Simulation summary

r²SCAN on rescaled PBEsol geometries predicts that a suspended (100)-oriented film, 0.52 nm in thickness, of Ni (Fm-3m) (3-atomic-layer film with current flowing along [001] at 300 K) (remark: not checked against measurements) has a ballistic conductance per unit width at E − EF = -0.2 eV of 12.5 G₀/nm, a ballistic conductance per unit width at E − EF = -0.1 eV of 12.0 G₀/nm, a ballistic conductance per unit width at E − EF = +0.1 eV of 11.3 G₀/nm and a ballistic conductance per unit width at E − EF = +0.2 eV of 11.0 G₀/nm.

PBEsol on rescaled r²SCAN geometries gives a suspended (101)-oriented film, 1.65 nm in thickness, of Pt2Si (I4/mmm) (15-atomic-layer slab, both surfaces Pt-terminated, unrelaxed spacing of 0.82 Å to the subsurface Si layer, T = 300 K, transport along [1-1-1]) (remark: not checked against measurements) a ballistic conductance per unit width at E − EF = -0.2 eV of 10.8 G₀/nm, a ballistic conductance per unit width at E − EF = -0.1 eV of 10.8 G₀/nm, a ballistic conductance per unit width at E − EF = +0.1 eV of 10.8 G₀/nm and a ballistic conductance per unit width at E − EF = +0.2 eV of 10.3 G₀/nm.

DFT-r2SCAN gives a suspended (11-20)-oriented film, 0.63 nm in thickness, of Pd2Al3 (P-3m1) (3-atomic-layer film with current flowing along [0001] at 300 K) (remark: not checked against measurements) a ballistic conductance per unit width at E − EF = -0.2 eV of 6.10 G₀/nm, a ballistic conductance per unit width at E − EF = -0.1 eV of 6.16 G₀/nm, a ballistic conductance per unit width at E − EF = +0.1 eV of 5.65 G₀/nm and a ballistic conductance per unit width at E − EF = +0.2 eV of 4.75 G₀/nm.

RPBE on rescaled r²SCAN geometries predicts that a suspended (111)-oriented film, 0.87 nm in thickness, of TiSi2 (Fddd) (cell setting a shortest and c longest, 14 layers thick, Si termination top and bottom with the cut 0.28 Å above the next Si layer, ordered adsorbed O at 4.4 nm⁻² on the top side only, 300 K, current flowing along [10-1]) (remark: not checked against measurements; partly reconstructed from the ideal cut) has a conductance per unit width in the ballistic limit of 3.98 G₀/nm, an area-specific ballistic conductance G_bal/A of 0.352 ×10¹⁵ S/m², a Sharvin conductance per unit area relative to the bulk value of 0.611 and a relative conductivity σ/σ_bulk (constant-τ approximation, same τ for both) of 0.286.

PBEsol on rescaled r²SCAN geometries predicts that a suspended (010)-oriented film, 3 nm in thickness, of NiSi (Pnma) (slab of 18 atomic layers, ordered N adlayer (3.5 atoms/nm²) on the top surface, 300 K, transport along [001]) (remark: not checked against measurements) has a conductance per unit width in the ballistic limit of 14.1 G₀/nm, an area-specific ballistic conductance G_bal/A of 0.365 ×10¹⁵ S/m², a Sharvin conductance per unit area relative to the bulk value of 0.713, a relative conductivity σ/σ_bulk (constant-τ approximation, same τ for both) of 0.477 and a ballistic conductance normalised by that of the bare film for the same transport direction of 0.859.

PBEsol on rescaled r²SCAN geometries predicts that a suspended (111)-oriented film, 1.07 nm in thickness, of ScAl (Pm-3m) (11 atomic planes, both outermost planes Al, [1-21] transport at 300 K) (remark: not checked against measurements) has a conductance per unit width in the ballistic limit of 4.76 G₀/nm, an area-specific ballistic conductance G_bal/A of 0.347 ×10¹⁵ S/m², a Sharvin conductance per unit area relative to the bulk value of 0.921 and a relative conductivity σ/σ_bulk (constant-τ approximation, same τ for both) of 0.550.

DFT-r2SCAN gives a free-standing 0.84 nm thick (100) film of PdSi (Pnma) (12 atomic layers, both faces Si-terminated and cut 0.97 Å above the next Pd layer, 300 K, current along [001]) (remark: not checked against measurements) a conductance per unit width in the ballistic limit of 2.36 G₀/nm, an area-specific ballistic conductance G_bal/A of 0.218 ×10¹⁵ S/m², a Sharvin conductance per unit area relative to the bulk value of 0.478 and a relative conductivity σ/σ_bulk (constant-τ approximation, same τ for both) of 0.253.

DFT-r2SCAN gives a free-standing 2.14 nm thick (001) film of Ru2Al3 (I4/mmm) (15 atomic layers, both faces Al-terminated and cut 1.26 Å above the next Ru layer, 300 K, current along [110]) (remark: not checked against measurements) a conductance per unit width in the ballistic limit of 13.6 G₀/nm, an area-specific ballistic conductance G_bal/A of 0.494 ×10¹⁵ S/m², a Sharvin conductance per unit area relative to the bulk value of 0.961 and a relative conductivity σ/σ_bulk (constant-τ approximation, same τ for both) of 1.05.

PBEsol + non-self-consistent spin-orbit coupling on rescaled r²SCAN geometries gives a suspended (110)-oriented film, 1.06 nm in thickness, of OsAl (Pm-3m) (5-atomic-layer film with current flowing along [1-10] at 300 K) (remark: not checked against measurements) a ballistic conductance per unit width at E − EF = -0.2 eV of 10.8 G₀/nm, a ballistic conductance per unit width at E − EF = -0.1 eV of 11.3 G₀/nm, a ballistic conductance per unit width at E − EF = +0.1 eV of 10.5 G₀/nm and a ballistic conductance per unit width at E − EF = +0.2 eV of 9.96 G₀/nm.

DFT-r2SCAN predicts that a suspended (110)-oriented film, 0.83 nm in thickness, of HfSi2 (Cmcm) (atomic layers: 14, termination: Si on both faces, as-cut spacing to next Si layer: 0.38 Å, temperature: 300 K, transport direction: [001]) (remark: not checked against measurements) has a conductance per unit width in the ballistic limit of 4.67 G₀/nm, an area-specific ballistic conductance G_bal/A of 0.437 ×10¹⁵ S/m², a Sharvin conductance per unit area relative to the bulk value of 1.05 and a relative conductivity σ/σ_bulk (constant-τ approximation, same τ for both) of 0.666.

DFT-r2SCAN predicts that a free-standing 2.9 nm thick (100) film of AuAl2 (Fm-3m) (19 atomic layers, both faces Al-terminated, 300 K, current along [001]) (remark: not checked against measurements) has a ballistic conductance per unit width at E − EF = -0.2 eV of 27.8 G₀/nm, a ballistic conductance per unit width at E − EF = -0.1 eV of 27.5 G₀/nm, a ballistic conductance per unit width at E − EF = +0.1 eV of 27.5 G₀/nm and a ballistic conductance per unit width at E − EF = +0.2 eV of 24.7 G₀/nm.

DFT-r2SCAN gives a suspended (111)-oriented film, 0.74 nm in thickness, of Mo3Si (Pm-3n) (11 atomic planes, both outermost planes Si, [1-21] transport at 300 K) (remark: not checked against measurements) a ballistic conductance per unit width at E − EF = -0.2 eV of 3.81 G₀/nm, a ballistic conductance per unit width at E − EF = -0.1 eV of 3.28 G₀/nm, a ballistic conductance per unit width at E − EF = +0.1 eV of 1.96 G₀/nm and a ballistic conductance per unit width at E − EF = +0.2 eV of 1.88 G₀/nm.

RPBE on rescaled r²SCAN geometries predicts that a suspended (0001)-oriented film, 1.86 nm in thickness, of Ti (P6_3/mmc) (8-atomic-layer film with current flowing along [1-100] at 300 K) (remark: not checked against measurements; functionals differ widely on its moments) has a ballistic conductance per unit width at E − EF = -0.2 eV of 14.3 G₀/nm, a ballistic conductance per unit width at E − EF = -0.1 eV of 13.0 G₀/nm, a ballistic conductance per unit width at E − EF = +0.1 eV of 18.4 G₀/nm and a ballistic conductance per unit width at E − EF = +0.2 eV of 23.7 G₀/nm.

PBEsol on rescaled r²SCAN geometries gives a suspended (100)-oriented film, 3.9 nm in thickness, of PtAl (P2_13) (32-atomic-layer slab, Al/Pt termination on both sides, each cleaved 0.92 Å above the next Al/Pt layer, in-plane current along the more conductive <100> direction at 300 K) (remark: not checked against measurements) a conductance per unit width in the ballistic limit of 8.89 G₀/nm, an area-specific ballistic conductance G_bal/A of 0.177 ×10¹⁵ S/m², a Sharvin conductance per unit area relative to the bulk value of 0.847 and a relative conductivity σ/σ_bulk (constant-τ approximation, same τ for both) of 0.774.

RPBE on rescaled r²SCAN geometries predicts that a free-standing 1.06 nm thick (100) film of TiN (Fm-3m) (5 atomic layers, with 5.6 O atoms/nm² adsorbed in an ordered layer on the top face, 300 K, current along [011]) (remark: not checked against measurements; partly reconstructed from the ideal cut) has a conductance per unit width in the ballistic limit of 12.9 G₀/nm, an area-specific ballistic conductance G_bal/A of 0.933 ×10¹⁵ S/m², a Sharvin conductance per unit area relative to the bulk value of 0.759, a relative conductivity σ/σ_bulk (constant-τ approximation, same τ for both) of 0.643 and a ballistic conductance normalised by that of the bare film for the same transport direction of 0.740.

PBEsol on rescaled r²SCAN geometries predicts that a suspended (100)-oriented film, 1.8 nm in thickness, of HfN (Fm-3m) (8-atomic-layer film with current flowing along [011] at 300 K) (remark: not checked against measurements) has a ballistic conductance per unit width at E − EF = -0.2 eV of 23.0 G₀/nm, a ballistic conductance per unit width at E − EF = -0.1 eV of 22.9 G₀/nm, a ballistic conductance per unit width at E − EF = +0.1 eV of 23.1 G₀/nm and a ballistic conductance per unit width at E − EF = +0.2 eV of 23.7 G₀/nm.

DFT-r2SCAN predicts that a suspended (112)-oriented film, 0.7 nm in thickness, of Al3Hf (I4/mmm) (Al3Ti-type (D0₂₂), 3 atomic layers, at 300 K, current direction [11-1]) (remark: not checked against measurements) has a ballistic conductance per unit width at E − EF = -0.2 eV of 4.00 G₀/nm, a ballistic conductance per unit width at E − EF = -0.1 eV of 4.38 G₀/nm, a ballistic conductance per unit width at E − EF = +0.1 eV of 3.38 G₀/nm and a ballistic conductance per unit width at E − EF = +0.2 eV of 4.44 G₀/nm.

RPBE on rescaled r²SCAN geometries gives a free-standing 1.3 nm thick (110) film of Al3Sc (Pm-3m) (9 atomic layers, both faces Al-terminated, with 4.2 Cl atoms/nm² adsorbed in an ordered layer on the top face, 300 K, current along [001]) (remark: not checked against measurements) a conductance per unit width in the ballistic limit of 8.88 G₀/nm, an area-specific ballistic conductance G_bal/A of 0.523 ×10¹⁵ S/m², a Sharvin conductance per unit area relative to the bulk value of 0.911, a relative conductivity σ/σ_bulk (constant-τ approximation, same τ for both) of 0.610 and a ballistic conductance normalised by that of the bare film for the same transport direction of 0.860.

DFT-r2SCAN gives a suspended (10-10)-oriented film, 1.91 nm in thickness, of Re (P6_3/mmc) (16-atomic-layer slab, Re termination on both sides, each cut 0.80 Å above the adjacent layer, 300 K, current ∥ [1-210]) (remark: not checked against measurements) a ballistic conductance per unit width at E − EF = -0.2 eV of 25.4 G₀/nm, a ballistic conductance per unit width at E − EF = -0.1 eV of 25.7 G₀/nm, a ballistic conductance per unit width at E − EF = +0.1 eV of 25.8 G₀/nm and a ballistic conductance per unit width at E − EF = +0.2 eV of 26.0 G₀/nm.

DFT-r2SCAN predicts that a suspended (111)-oriented film, 2.97 nm in thickness, of TaC (Fm-3m) (23 atomic planes, both outermost planes Ta, [1-21] transport at 300 K) (remark: not checked against measurements) has a ballistic conductance per unit width at E − EF = -0.2 eV of 22.8 G₀/nm, a ballistic conductance per unit width at E − EF = -0.1 eV of 21.8 G₀/nm, a ballistic conductance per unit width at E − EF = +0.1 eV of 19.3 G₀/nm and a ballistic conductance per unit width at E − EF = +0.2 eV of 22.3 G₀/nm.

DFT-r2SCAN predicts that a free-standing 0.71 nm thick (0001) film of WC (P-6m2) (5 atomic layers, both faces W-terminated, with 6.8 F atoms/nm² adsorbed in an ordered layer on the top face, 300 K, current along [11-20]) (remark: not checked against measurements) has a conductance per unit width in the ballistic limit of 4.82 G₀/nm, an area-specific ballistic conductance G_bal/A of 0.526 ×10¹⁵ S/m², a Sharvin conductance per unit area relative to the bulk value of 1.99, a relative conductivity σ/σ_bulk (constant-τ approximation, same τ for both) of 1.36 and a ballistic conductance normalised by that of the bare film for the same transport direction of 1.02.

DFT-PBEsol predicts that a suspended (0001)-oriented film, 1.19 nm in thickness, of Co (P6_3/mmc) (slab of 6 atomic layers, ordered Cl adlayer (9.6 atoms/nm²) on the top surface, 300 K, transport along [1-100]) (remark: not checked against measurements; the adsorbed atoms are so close that they probably repel and overlap) has a conductance per unit width in the ballistic limit of 16.6 G₀/nm, an area-specific ballistic conductance G_bal/A of 1.08 ×10¹⁵ S/m², a Sharvin conductance per unit area relative to the bulk value of 0.993, a relative conductivity σ/σ_bulk (constant-τ approximation, same τ for both) of 0.968 and a G↑/(G↑ + G↓) in the ballistic limit (↑ = majority spin) of 44 %.

PBEsol on rescaled r²SCAN geometries gives a suspended (112)-oriented film, 1.09 nm in thickness, of NbP (I4_1md) (asymmetric slab of 10 atomic layers, ordered F adlayer of 3.4 atoms/nm² on the Nb-terminated top surface, T = 300 K, transport along [11-1]) (remark: not checked against measurements; functionals differ widely on its moments) a ballistic conductance per unit width at E − EF = -0.2 eV of 1.84 G₀/nm, a ballistic conductance per unit width at E − EF = -0.1 eV of 2.14 G₀/nm, a ballistic conductance per unit width at E − EF = +0.1 eV of 2.52 G₀/nm and a ballistic conductance per unit width at E − EF = +0.2 eV of 2.66 G₀/nm.

RPBE on rescaled r²SCAN geometries gives a suspended (001)-oriented film, 0.71 nm in thickness, of Os2Al3 (I4/mmm) (5-atomic-layer slab, both surfaces Al-terminated, unrelaxed spacing of 1.26 Å to the subsurface Os layer, T = 300 K, transport along [110]) (remark: not checked against measurements) a ballistic conductance per unit width at E − EF = -0.2 eV of 6.54 G₀/nm, a ballistic conductance per unit width at E − EF = -0.1 eV of 5.03 G₀/nm, a ballistic conductance per unit width at E − EF = +0.1 eV of 3.97 G₀/nm and a ballistic conductance per unit width at E − EF = +0.2 eV of 3.72 G₀/nm.